Computed values

[LC-ωPBE + transition-state theory with a kT/h prefactor] N dangling bond bonded to two Si, close to the interface of Si3N4 on polar Al0.25Ga0.75N faces, 4.8 Å into the amorphous Si3N4 from interface 2, the N face, (000-1), of Al0.25Ga0.75N against Si3N4, total charge 0, reaction: N• + H2 → N-H + H (remark: one path at one site in one model; not checked against measurements): log10 of the ZPE-corrected reverse rate constant in s⁻¹ at 125 °C = 4.7, log10 of the ZPE-corrected reverse rate constant in s⁻¹ at 400 °C = 8.3
[HISS + transition-state theory with a kT/h prefactor] an O vacancy near the interface of amorphous Al2O3 on amorphous InGaZnO4, 2.5 Å into the amorphous InGaZnO4 from interface 2, total charge +2, reaction: H in the O vacancy + H on a nearby anion → the vacancy + H2 (remark: one path at one site in one model; an end point may not be fully relaxed; not checked against measurements): log10 of the ZPE-corrected reverse rate constant in s⁻¹ at 125 °C = 4.7, log10 of the ZPE-corrected reverse rate constant in s⁻¹ at 400 °C = 8.3
[HISS + transition-state theory with a kT/h prefactor] Si(001) surface covered with Si4O5N2, Si dangling bond (backed by three Si, a model of the Pb1 centre) near the interface, 1.0 Å into the Si from interface 2, total charge -1, reaction: Si-H → bare Si + H in a nearby bond (remark: one path at one site in one model; the products have a lower arrangement; a carrier stays in the bands, so the reacting atoms have another charge; the same calculation in HSE06 missed its lab check): log10 of the ZPE-corrected reverse rate constant in s⁻¹ at 125 °C = 7.9, log10 of the ZPE-corrected reverse rate constant in s⁻¹ at 400 °C = 10.2
[HSE06 + transition-state theory with a kT/h prefactor] an O vacancy near the interface of amorphous HfO2 on amorphous InGaZn4O7, 2.7 Å into the amorphous InGaZn4O7 from interface 1, total charge +1, reaction: H in the O vacancy → the vacancy + H on a nearby anion (remark: one path at one site in one model; not checked against measurements): log10 of the ZPE-corrected reverse rate constant in s⁻¹ at 125 °C = 1.7, log10 of the ZPE-corrected reverse rate constant in s⁻¹ at 400 °C = 6.5